Calculated properties

1. clean rutile SnO2(110) surface, etch step *OH + *OH → *O + H2O(g) (H2O forming from OH and a neighbouring OH; once the site has reacted with 2 HF), cell area 1.29 nm²: RPBE//r2SCAN+rVV10 (remark: not checked against measurements; sensitive to the slab's thickness; the initial surface may have a lower form) reaction energy (to the separated products) 2.61 eV, reaction energy (to the adsorbed products, before desorption) 1.28 eV
2. the aqueous cleavage of the B-N bond of B(NH2)(OH)-NHB(NH2)2 (a cluster model of boron nitride) by HF with H3O⁺, 3 further explicit waters, etchant at 1 mol/L, its parts already together, associative path: ωB97M-V/C-PCM//B3LYP-D4 (remark: this method missed its lab check; probably overstates the barrier, as another protonated group would leave first; rough, as its top isn't a saddle) Gibbs energy barrier at 25 °C (largest rise from the reactants or any minimum reached first) 64.4 kJ/mol, log10 of the Eyring rate per bond in s⁻¹ (25 °C, 1 mol/L of preassociated etchant) 1.5
3. amorphous InZnO_x (In/Zn = 1/5), O vacancy (charge +2): r²SCAN (remark: not checked against measurements; a learned potential made the glass; with the core hole its sign may differ; some sites aren't minima in HSE06; some sites include a lasting rearrangement of the glass) scatter (1σ) of the initial-state O 1s binding-energy shift (among 25 sites, each averaged over the O within 4 Å of the defect, relative to the same atoms without it) 0.13 eV
4. one oxygen atom introduced into the amorphous Ni55W45 structure, over-barrier hopping only, averaged over simulation cells: r2SCAN + harmonic transition-state theory (remark: not checked against measurements; the glass itself settled at a site, which makes this unsure; a cell of the glass isn't fully settled; the settled glass's own saddles weren't calculated, which makes the barrier unsure; a most stable site has a host atom moved to another place, and a lower one may have been missed; for H in metallic glasses such barriers are mostly above the measured ones; a learned potential made the glass; may be off by several orders of magnitude) log10 of the diffusivity in m²/s (25 °C) -39.5, log10 of the diffusivity in m²/s (100 °C) -32.9, log10 of the diffusivity in m²/s (400 °C) -21.3
5. amorphous InZnO_x (In/Zn = 1/3), In atom (with a share of the trapped electrons; neighbours O at 2.19, 2.23, 2.28, 2.35 and 2.39 Å; nearest metal Zn at 2.67 Å; 1.93 Å from the defect) at an O vacancy holding one H (charge -1; as H on metal; the missing O was bonded to 2 In and 2 Zn; nearest metals Zn at 1.9 Å, In at 1.9 Å, Zn at 2.1 Å, In at 2.4 Å and Zn at 2.7 Å): r²SCAN (remark: such values missed their lab check, which had only other elements; a learned potential made the glass; it may ionize in a larger cell; metals trap two of the electrons, and in HSE06 such forms are almost never as stable as charge +1) quadrupole coupling C_Q of ¹¹⁵In -269 MHz, field-gradient asymmetry η 0.60
6. bare (100) facet of MgO, reaction Mg(dmae)2* + 2 H* (on O) → Mg vacancy holding 2 H + Mg(dmae)2(g) (dmae = 2-dimethylaminoethoxide) at a top Mg atom (originally bonded to 5 O), 1.41 nm² supercell: rev-vdW-DF2//r2SCAN+rVV10 (remark: not checked against measurements; a state may be metastable; crowded by its periodic images) desorption energy of the etch product 3.02 eV
7. the reaction CH2CCH* → CHCCH* + H* on Rh(100): rev-vdW-DF2 C-H distance in the transition state (breaking bond) 1.43 Å, magnitude of the transition state's imaginary frequency (rigid slab) 698 cm-1, net Bader charge on the adsorbate in the transition state -0.38 e, zero-point correction to the forward barrier -0.18 eV
8. gas-phase oxidative-addition pathway from Ru(CH2CHCH2)2 + SiH2Cl2 to Ru(CH2CHCH2)2(SiH2Cl)Cl: r2SCAN-D4//ωB97X-D3(BJ) (remark: the same calculation in ωB97M-V missed its lab check on transition metals' reaction enthalpies; a species has a lower, rearranged form) reaction enthalpy at 298 K -122.5 kJ/mol
9. wurtzite AlN (P63mc), Ga on Al's site next to Zn on Al's site, charge +1, spin 1, about Cs symmetry, nucleus: Al with 4 N at 1.87 to 1.90 Å, 3.75 Å from the atom with the most spin, mean of 2 alike: r2SCAN on HSE06 geometries quadrupole coupling eQVzz/h of ²⁷Al 3.18 MHz, net spin on the atom (in its Voronoi cell) -0.001 electrons
10. Si(001) with an overlayer of SiO2, Si atom (bonded to 3 Si at 2.31 to 2.38 Å; 0.0 Å from the defect's centre; 1.0 Å into the Si from the interface) at a Si dangling bond (backed by three Si, a centre of the Pb family) (charge 0; spin moment 1 μB; 1.0 Å into the Si from the interface) in a stack: HSE06 (remark: one small model of the interface) intrinsic-atomic-orbital (IAO) charge of Si (ground state) -0.12 e
11. pristine Ir(111) slab, band of the symmetric Ir-C stretch of CH bonded to two C and Ir (one mode per cell) at the reacting site after the step RuCp2 → Ru(C5H5)* + C5H5*, 1.0 nm² surface cell: rev-vdW-DF2 (remark: such values missed their lab check in r2SCAN+rVV10; the product may have lower forms) harmonic wavenumber 367 cm-1
12. GeO2 with an amorphous structure, reaction Ge-O + HCl → Ge-Cl + H-O of one molecule with one Ge-O bond, one bond chosen as representative, 1.75 Å long, coordination 4 O at the attacked Ge and 2 Ge at the leaving O, angle at that O 126°: PBE0-D3(BJ) on r2SCAN+rVV10 geometries (remark: the same calculation in r2SCAN+rVV10 missed its lab check on reaction energies; a learned potential made the glass) reaction energy (from the free gas and the empty glass, negative if favourable) 0.41 eV
13. ZnO(0001) (wurtzite, hydroxylated, 5.6 bridging OH/nm²), surface Zn atom (bonded to 3 O, and to O of the adsorbate; 1.4 Å below the adsorbate-free surface's top heavy atom) beside intact adsorbed acetylacetone (enol), adsorbate coverage of 0.92 per nm²: r2SCAN ΔSCF on r2SCAN+rVV10 geometries (remark: the slab has an unscreened polarization field; the slab's own field lowers the top's lines by roughly 0.2 eV against the substrate's; its calibration, in a metal, may not carry over; at best metastable, as a reacted form is lower; a bond of the surface opens) core-level Zn 2p3/2 binding energy (from the vacuum level of the adsorbate-free surface, calibrated to one measured line) 1024.47 eV
14. gaseous BH3(NCMe), name: (acetonitrile)trihydridoboron: binary-encounter-Bethe (BEB) theory on G0W0 levels//ωB97X-D3(BJ) (remark: not checked against measurements) electron energy at the peak of the ionization cross section 72 eV
15. α-cristobalite SiO2(101) surface with 4.9 single silanol groups/nm², reaction O-WF5* + iPrOH → O-WF4(OiPr)* + HF (co-reactant's ligand exchange; following O-H* + WF6 → O-WF5* + HF; the grafted W is bonded to one O of the surface), cell area 1.63 nm²: transition-state theory on RPBE//r2SCAN+rVV10 (remark: r2SCAN+rVV10 missed its lab check on barriers) log10 of the rate constant of crossing the barrier in s⁻¹ (from the adsorbed state, 300 °C) 0.0, log10 of the rate constant of crossing the barrier in s⁻¹ (from the adsorbed state, 400 °C) 1.8
16. zincblende GaP, defect pair of a P vacancy and a Cd-for-Ga substitution (VP–CdGa), q = +1, S = 1/2, approximate Cs symmetry: r2SCAN on HSE06 geometries (remark: this charge is never the stable one) net spin on all the Cd atoms 0.12 electrons, net spin on all the Ga atoms 0.61 electrons, net spin on all the P atoms 0.27 electrons
17. monoclinic HfO2, defect pair of an Y-for-Hf substitution and a Sc-for-Hf substitution (YHf–ScHf), minimum-energy configuration at every charge state: r²SCAN (remark: the pair may not be bound; not checked against measurements) lowest principal value of the elastic dipole (positive if it expands the crystal) (charge -2, Fermi level at the valence band top) 7.1 eV, middle principal value of the elastic dipole (positive if it expands the crystal) (charge -2, Fermi level at the valence band top) 9.0 eV, highest principal value of the elastic dipole (positive if it expands the crystal) (charge -2, Fermi level at the valence band top) 17.5 eV
18. monoclinic ZrO2 (P2_1/c), defect pair of a Mg-for-Zr substitution and a C-for-O substitution (MgZr–CO), charge -1, spin 1/2, on the O site with 3 Zr at a mean 2.09 Å, about C1 symmetry, nucleus: Mg with 6 O at 2.03 to 2.43 Å and 1 C at 2.50 Å, part of the defect, 2.5 Å from the atom with the most spin: HSE06 (remark: this charge is never the stable one; the isotropic part lacks core polarization) principal ²⁵Mg hyperfine value (smallest in size) 0.36 MHz, principal ²⁵Mg hyperfine value (middle in size) 0.65 MHz, principal ²⁵Mg hyperfine value (largest in size) 0.87 MHz
19. OsAl (Pm-3m), free-standing 0.78 nm thick (111) film, 9 atomic layers, both faces Al-terminated: PBEsol on rescaled r2SCAN geometries (remark: not checked against measurements) excess energy over the bulk crystal (0 K, surplus atoms referred to Al metal) 0.492 eV/atom, excess energy per nominal surface area (0 K, surplus atoms referred to Al metal) 2.28 J/m²
20. amorphous In-Zn oxide (In:Zn = 2:1), O atom (bonded to 2 In and 2 Zn at 2.01 to 2.20 Å), defect-free, quenched sample 5: LAK on r2SCAN geometries (remark: such values missed their lab check; a learned potential made the glass) quadrupole coupling C_Q of ¹⁷O 1.00 MHz
21. AlCl3* → AlCl2* + Cl* on Al-terminated Al3Ti(110) with 17.1 Al/nm² preadsorbed, supercell area of 1.4 nm²: harmonic transition-state theory on rev-vdW-DF2 (remark: this method missed its lab check on clean surfaces' barriers; the surface itself rearranges; may be too fast, as any rise to the separated fragments isn't counted) log10 of the forward rate constant in s⁻¹ (200 °C) 11.4, log10 of the forward rate constant in s⁻¹ (300 °C) 11.6, log10 of the forward rate constant in s⁻¹ (400 °C) 11.8
22. h-BN (P63/mmc), C on B's site next to Si on B's site, at the measured lattice, charge +1, spin 1/2, about C1 symmetry, nucleus: B with 3 N at 1.41 to 1.51 Å, 2.62 Å from the atom with the most spin: PBEsol on HSE06 geometries isotropic ¹¹B hyperfine coupling a -2.15 MHz, axial ¹¹B hyperfine coupling b (A∥ = a + 2b) -0.58 MHz, quadrupole coupling eQVzz/h of ¹¹B 3.25 MHz, net spin on the atom (in its Voronoi cell) 0.005 electrons
23. F-doped In2O3 (Ia-3, 4.8×10²⁰ cm⁻³, 1.04% of O sites substituted), neutral dopants on a regular lattice, r2SCAN cell of the dopant-free crystal, SOC off: LAK on r2SCAN geometries (remark: the same calculation in HSE06 missed its lab check) Fermi level above the valence band edge 2.701 eV, rise of the absorption edge 0.792 eV, optical effective mass of the electrons 0.336 m_e, unscreened plasma energy 1.40 eV
24. glassy In2O3, In atom (bonded to 5 O; to 6 O without the defect; 2.52 Å from the defect) at an O vacancy (charge +2; the missing O was bonded to 4 In; nearest metals In at 2.5 Å, In at 2.5 Å, In at 2.5 Å, In at 2.7 Å and In at 3.5 Å): r²SCAN (remark: such values missed their lab check, which had only other elements; a learned potential made the glass) quadrupole coupling C_Q of ¹¹⁵In -274 MHz, field-gradient asymmetry η 0.63
25. Co (P63/mmc), in shear on (10-10) along [-12-10], other stresses relaxed: PBEsol lowest phonon frequency (over a small supercell's wavevectors without the translations, negative if imaginary, at 10.5% shear strain) 3.53 THz
26. H transfer to the surface (AlH(CH3)2* → Al(CH3)2* + H*) on the Al-terminated Al3Ta(110) slab with a preadsorbed Ta layer of 17.9 atoms nm⁻², supercell area of 1.4 nm²: harmonic transition-state theory on RPBE//rev-vdW-DF2 (remark: it may split as it lands) log10 of the forward rate constant in s⁻¹ (200 °C) 12.6, log10 of the forward rate constant in s⁻¹ (300 °C) 12.8, log10 of the forward rate constant in s⁻¹ (400 °C) 12.9
27. amorphous In-Ga oxide (In:Ga = 2:1), O atom (bonded to 3 In and 1 Ga at 2.00 to 2.31 Å), defect-free, quenched sample 3: LAK on r2SCAN geometries (remark: such values missed their lab check; a learned potential made the glass) quadrupole coupling C_Q of ¹⁷O -1.59 MHz
28. gas-phase association complex of WCl5 and Si(NH2)(OSiH3)3 preceding formation of W(NHSi(OSiH3)3)Cl4 with loss of HCl, doublet; second reactant: a molecular model of an amino group on oxide; surface modeled: silicon oxynitride: PBE0-D3(BJ)//ωB97X-D3(BJ) (remark: not checked against measurements; strong spin-orbit coupling is left out) enthalpy at 298 K relative to the separated reactants -116.1 kJ/mol
29. amorphous In-Ga-Zn-O (In:Ga:Zn = 1:4:1), O atom (neighbours Ga at 1.89 Å (which has 5 O), Ga at 1.97 Å (5 O), Zn at 2.03 Å (4 O), In at 2.29 Å (5 O); 3.65 Å from the defect) at interstitial H (charge -1; as H on metal; nearest metals Ga at 1.8 Å, In at 1.9 Å, Ga at 2.2 Å, Ga at 3.2 Å and Ga at 3.3 Å): LAK on r2SCAN geometries (remark: such values missed their lab check; a learned potential made the glass; usually not the lowest form at this charge; includes a lasting rearrangement of the glass) quadrupole coupling C_Q of ¹⁷O 2.53 MHz, field-gradient asymmetry η 0.52
30. transition state of the gas-phase ligand exchange RhCl3 + Si(CH3)3(N(CH3)2) → Rh(N(CH3)2)Cl2 + SiCl(CH3)3, reaction in the triplet state: ωB97X-D3(BJ) Rh-Cl distance (breaking bond) 2.35 Å, Rh-Cl Mayer bond order (breaking bond) 0.61, Si-N distance (breaking bond) 2.37 Å, Si-N Mayer bond order (breaking bond) 0.30, Rh-N distance (forming bond) 1.97 Å, Rh-N Mayer bond order (forming bond) 0.73
31. amorphous In-Ga-Zn-O (In:Ga:Zn = 2:3:1), O atom (bonded to 3 In and 1 Zn; 3.23 Å from the defect) at an O vacancy (charge 0; the missing O was bonded to 1 In and 2 Ga; nearest metals In at 1.6 Å, Ga at 1.8 Å, Ga at 2.1 Å, In at 2.9 Å and In at 3.6 Å): LAK on r2SCAN geometries (remark: such values missed their lab check; a learned potential made the glass) quadrupole coupling C_Q of ¹⁷O -1.38 MHz
32. aqueous complexation of [TiO(H2O)5]²⁺ by C7H6O3 yielding [Ti(C7H5O3)(OH)(H2O)3]²⁺ + 2 H2O, ligand, in any protonation state: salicylate: PBE0-D3(BJ)/SMD//B3LYP-D4 with 12 explicit outer waters (remark: not checked against measurements, and ωB97M-V/SMD's mean absolute error on binding constants is 2.5 log units) log10 of the equilibrium constant at 25 °C 5.0